Calculated properties

Within r²SCAN+U, CuCoO3 in R-3 is found to have an elastic stiffness C15 of 1.3 GPa. Within r²SCAN+U, double perovskite Tb2NiMnO6 is found to have an elastic stiffness C44 of 117 GPa, an elastic stiffness C55 of 89.3 GPa, an elastic stiffness C66 of 99.4 GPa, an elastic stiffness C15 of -0.1 GPa, an elastic stiffness C25 of -7.5 GPa and an elastic stiffness C35 of 12.1 GPa. C40H24F4N2O8Rh2 in P-1, triclinic was studied in r²SCAN+rVV10, where its elastic stiffness C24 equals 1.5 GPa, its elastic stiffness C25 equals -1.0 GPa, its elastic stiffness C26 equals -0.1 GPa, its elastic stiffness C34 equals -3.2 GPa, its elastic stiffness C35 equals 1.0 GPa and its elastic stiffness C36 equals 1.3 GPa. Within DFT-r2SCAN, Pd1 Sn4 in Ccce, orthorhombic is found to have an elastic stiffness C11 of 111 GPa, an elastic stiffness C12 of 48.6 GPa, an elastic stiffness C13 of 40.8 GPa, an elastic stiffness C22 of 89.2 GPa, an elastic stiffness C23 of 47.9 GPa and an elastic stiffness C33 of 106 GPa. C12H24N2O2 in P21/c, monoclinic was studied in r²SCAN+rVV10, where its elastic stiffness C44 equals 7.4 GPa, its elastic stiffness C55 equals 20.3 GPa, its elastic stiffness C66 equals 3.4 GPa, its elastic stiffness C15 equals -9.1 GPa, its elastic stiffness C25 equals 4.6 GPa and its elastic stiffness C35 equals -1.5 GPa. CuPO3F in P-1 was studied in DFT-r2SCAN, where its elastic stiffness C44 equals 4.5 GPa, its elastic stiffness C55 equals 26.2 GPa, its elastic stiffness C66 equals 25.4 GPa, its elastic stiffness C14 equals -4.6 GPa, its elastic stiffness C15 equals 3.1 GPa and its elastic stiffness C16 equals -4.2 GPa. Within DFT-r2SCAN, Ca3 K2 O10 Si3 in P-1, triclinic is found to have an elastic stiffness C24 of -18.3 GPa, an elastic stiffness C25 of -12.0 GPa, an elastic stiffness C26 of -12.8 GPa, an elastic stiffness C34 of -16.9 GPa, an elastic stiffness C35 of -14.8 GPa and an elastic stiffness C36 of -19.8 GPa. TiGeSe4 in Cmc21 was studied in r²SCAN+rVV10, where its elastic stiffness C11 equals 126 GPa, its elastic stiffness C12 equals 15.5 GPa, its elastic stiffness C13 equals 16.5 GPa, its elastic stiffness C22 equals 32.2 GPa, its elastic stiffness C23 equals 16.2 GPa and its elastic stiffness C33 equals 86.0 GPa.